Calculated properties

compound & symmetry & method & energy of mixing from PbTe and PbSe in the Cmcm structure [meV/atom] \\
\hline
Pb$_2$SeTe & Pmma & PET-OMAD-S (machine-learned potential) & 28.71 \\